Within r²SCAN, strontium germanate (No. 221) is found to have a vibrational free energy (50 K) of 62 meV/atom, a vibrational free energy (100 K) of 60 meV/atom, a vibrational free energy (200 K) of 51 meV/atom, a vibrational free energy (298 K) of 35 meV/atom, a vibrational free energy (600 K) of -54 meV/atom and a vibrational free energy (1000 K) of -227 meV/atom.

BiCdSe<sub>2</sub>I (No. 12) was studied in r2SCAN+rVV10, where its vibrational free energy (50 K) equals 17 meV/atom, its vibrational free energy (100 K) equals 8 meV/atom, its vibrational free energy (200 K) equals -23 meV/atom, its vibrational free energy (298 K) equals -67 meV/atom, its vibrational free energy (600 K) equals -244 meV/atom and its vibrational free energy (1000 K) equals -540 meV/atom.

Within r²SCAN, lead zirconate (No. 55) is found to have a vibrational free energy (50 K) of 50 meV/atom, a vibrational free energy (100 K) of 47 meV/atom, a vibrational free energy (200 K) of 32 meV/atom, a vibrational free energy (298 K) of 8 meV/atom, a vibrational free energy (600 K) of -105 meV/atom and a vibrational free energy (1000 K) of -311 meV/atom.

tetragonal Nd<sub>2</sub>MoO<sub>6</sub> (No. 142) was studied in r²SCAN, where its vibrational free energy (50 K) equals 64 meV/atom, its vibrational free energy (100 K) equals 62 meV/atom, its vibrational free energy (200 K) equals 51 meV/atom, its vibrational free energy (298 K) equals 32 meV/atom, its vibrational free energy (600 K) equals -62 meV/atom and its vibrational free energy (1000 K) equals -242 meV/atom.

YbBi<sub>2</sub>O<sub>4</sub>Br (No. 123) was studied in r²SCAN, where its vibrational free energy (50 K) equals 46 meV/atom, its vibrational free energy (100 K) equals 43 meV/atom, its vibrational free energy (200 K) equals 27 meV/atom, its vibrational free energy (298 K) equals 2 meV/atom, its vibrational free energy (600 K) equals -115 meV/atom and its vibrational free energy (1000 K) equals -328 meV/atom.

Within r2SCAN+U, YCu3V4O12 (C2/m) is found to have a vibrational free energy (50 K) of 64 meV/atom, a vibrational free energy (100 K) of 63 meV/atom, a vibrational free energy (200 K) of 55 meV/atom, a vibrational free energy (298 K) of 40 meV/atom, a vibrational free energy (600 K) of -43 meV/atom and a vibrational free energy (1000 K) of -209 meV/atom.

potassium hexafluororhenate(IV) (No. 164) was studied in r²SCAN, where its vibrational free energy (50 K) equals 44 meV/atom, its vibrational free energy (100 K) equals 40 meV/atom, its vibrational free energy (200 K) equals 22 meV/atom, its vibrational free energy (298 K) equals -5 meV/atom, its vibrational free energy (600 K) equals -128 meV/atom and its vibrational free energy (1000 K) equals -348 meV/atom.

BaAgB<sub>9</sub>O<sub>15</sub> (No. 161) was studied in r²SCAN, where its vibrational free energy (50 K) equals 121 meV/atom, its vibrational free energy (100 K) equals 120 meV/atom, its vibrational free energy (200 K) equals 112 meV/atom, its vibrational free energy (298 K) equals 100 meV/atom, its vibrational free energy (600 K) equals 36 meV/atom and its vibrational free energy (1000 K) equals -94 meV/atom.

MnAl<sub>2</sub>SeS<sub>3</sub> (No. 1) was studied in r²SCAN, where its vibrational free energy (50 K) equals 45 meV/atom, its vibrational free energy (100 K) equals 43 meV/atom, its vibrational free energy (200 K) equals 28 meV/atom, its vibrational free energy (298 K) equals 5 meV/atom, its vibrational free energy (600 K) equals -108 meV/atom and its vibrational free energy (1000 K) equals -315 meV/atom.

lithium triniobate (No. 8) was studied in r²SCAN, where its vibrational free energy (50 K) equals 69 meV/atom, its vibrational free energy (100 K) equals 68 meV/atom, its vibrational free energy (200 K) equals 58 meV/atom, its vibrational free energy (298 K) equals 42 meV/atom, its vibrational free energy (600 K) equals -44 meV/atom and its vibrational free energy (1000 K) equals -213 meV/atom.

Within r2SCAN+rVV10, MnPSe4 (C2/m) is found to have a vibrational free energy (50 K) of 33 meV/atom, a vibrational free energy (100 K) of 29 meV/atom, a vibrational free energy (200 K) of 12 meV/atom, a vibrational free energy (298 K) of -17 meV/atom, a vibrational free energy (600 K) of -146 meV/atom and a vibrational free energy (1000 K) of -378 meV/atom.

Within r2SCAN+rVV10, iodine pentoxide (No. 14) is found to have a vibrational free energy (50 K) of 62 meV/atom, a vibrational free energy (100 K) of 60 meV/atom, a vibrational free energy (200 K) of 47 meV/atom, a vibrational free energy (298 K) of 26 meV/atom, a vibrational free energy (600 K) of -73 meV/atom and a vibrational free energy (1000 K) of -261 meV/atom.

Within r2SCAN+rVV10, Bi4SnTe7 (P-3m1) is found to have a vibrational free energy (50 K) of 13 meV/atom, a vibrational free energy (100 K) of 4 meV/atom, a vibrational free energy (200 K) of -31 meV/atom, a vibrational free energy (298 K) of -77 meV/atom, a vibrational free energy (600 K) of -265 meV/atom and a vibrational free energy (1000 K) of -573 meV/atom.

MgSi<sub>23</sub> (No. 223) was studied in r²SCAN, where its vibrational free energy (50 K) equals 57 meV/atom, its vibrational free energy (100 K) equals 56 meV/atom, its vibrational free energy (200 K) equals 46 meV/atom, its vibrational free energy (298 K) equals 29 meV/atom, its vibrational free energy (600 K) equals -63 meV/atom and its vibrational free energy (1000 K) equals -241 meV/atom.

Within r²SCAN, Y<sub>2</sub>PtN<sub>2</sub> (No. 139) is found to have a vibrational free energy (50 K) of 52 meV/atom, a vibrational free energy (100 K) of 49 meV/atom, a vibrational free energy (200 K) of 36 meV/atom, a vibrational free energy (298 K) of 14 meV/atom, a vibrational free energy (600 K) of -92 meV/atom and a vibrational free energy (1000 K) of -290 meV/atom.

Within r²SCAN, Sr<sub>2</sub>Cu<sub>2</sub>CoO<sub>2</sub>Se<sub>2</sub> (No. 139) is found to have a vibrational free energy (50 K) of 32 meV/atom, a vibrational free energy (100 K) of 28 meV/atom, a vibrational free energy (200 K) of 7 meV/atom, a vibrational free energy (298 K) of -25 meV/atom, a vibrational free energy (600 K) of -163 meV/atom and a vibrational free energy (1000 K) of -406 meV/atom.

Within r²SCAN, Cu<sub>2</sub>ZnSiTeSe<sub>3</sub> (No. 8) is found to have a vibrational free energy (50 K) of 30 meV/atom, a vibrational free energy (100 K) of 25 meV/atom, a vibrational free energy (200 K) of 4 meV/atom, a vibrational free energy (298 K) of -29 meV/atom, a vibrational free energy (600 K) of -170 meV/atom and a vibrational free energy (1000 K) of -417 meV/atom.

CaAl2Se2S2 (Cccm) was studied in r²SCAN, where its vibrational free energy (50 K) equals 41 meV/atom, its vibrational free energy (100 K) equals 37 meV/atom, its vibrational free energy (200 K) equals 21 meV/atom, its vibrational free energy (298 K) equals -5 meV/atom, its vibrational free energy (600 K) equals -126 meV/atom and its vibrational free energy (1000 K) equals -345 meV/atom.

Mg<sub>3</sub>FeSi<sub>2</sub>O<sub>8</sub> (No. 26) was studied in r2SCAN+U, where its vibrational free energy (50 K) equals 84 meV/atom, its vibrational free energy (100 K) equals 84 meV/atom, its vibrational free energy (200 K) equals 78 meV/atom, its vibrational free energy (298 K) equals 67 meV/atom, its vibrational free energy (600 K) equals -2 meV/atom and its vibrational free energy (1000 K) equals -145 meV/atom.

Pd<sub>3</sub>(AsO<sub>4</sub>)<sub>2</sub> (No. 2) was studied in r²SCAN, where its vibrational free energy (50 K) equals 71 meV/atom, its vibrational free energy (100 K) equals 69 meV/atom, its vibrational free energy (200 K) equals 59 meV/atom, its vibrational free energy (298 K) equals 41 meV/atom, its vibrational free energy (600 K) equals -47 meV/atom and its vibrational free energy (1000 K) equals -219 meV/atom.

zinc diselenite (No. 60) was studied in r²SCAN, where its vibrational free energy (50 K) equals 63 meV/atom, its vibrational free energy (100 K) equals 61 meV/atom, its vibrational free energy (200 K) equals 50 meV/atom, its vibrational free energy (298 K) equals 30 meV/atom, its vibrational free energy (600 K) equals -66 meV/atom and its vibrational free energy (1000 K) equals -249 meV/atom.

Within r2SCAN+U+rVV10, Mn<sub>5</sub>O<sub>9</sub>F (No. 1) is found to have a vibrational free energy (50 K) of 79 meV/atom, a vibrational free energy (100 K) of 78 meV/atom, a vibrational free energy (200 K) of 72 meV/atom, a vibrational free energy (298 K) of 61 meV/atom, a vibrational free energy (600 K) of -9 meV/atom and a vibrational free energy (1000 K) of -154 meV/atom.

AuSbO<sub>4</sub> (No. 9) was studied in r²SCAN, where its vibrational free energy (50 K) equals 68 meV/atom, its vibrational free energy (100 K) equals 66 meV/atom, its vibrational free energy (200 K) equals 57 meV/atom, its vibrational free energy (298 K) equals 40 meV/atom, its vibrational free energy (600 K) equals -48 meV/atom and its vibrational free energy (1000 K) equals -218 meV/atom.

Within r²SCAN, Pd4S (P-421c) is found to have a vibrational free energy (50 K) of 27 meV/atom, a vibrational free energy (100 K) of 22 meV/atom, a vibrational free energy (200 K) of 0.0 meV/atom, a vibrational free energy (298 K) of -33 meV/atom, a vibrational free energy (600 K) of -178 meV/atom and a vibrational free energy (1000 K) of -429 meV/atom.